DFT results

[SnF₄(OH)₂]²⁻ dissolved in water (S = 0 state in an octahedral environment) was studied in B3LYP-D4/C-PCM with no outer waters, where its shortest bond length from Sn to F equals 2.032 Å, its longest bond length from Sn to F equals 2.039 Å, its shortest bond length from Sn to hydroxide equals 2.041 Å and its longest bond length from Sn to hydroxide equals 2.046 Å.